Computed values

α-cristobalite SiO2(101) with 4.9 single silanols per nm², band of the Si-O stretch of OH bonded to Si (mixed with the bend of OH bonded to Si; the lower in wavenumber of 2 such; 2 modes per cell) at the reacting site after the step O-SiH2I* + H2O → O-SiH2(OH)* + HI (earlier: SiH2I2 binds at O-H and loses I as HI), 1.6 nm² cell / PBEsol (remark: not checked against measurements; the product may have lower forms) / out-of-plane IR intensity per cell 70 km/mol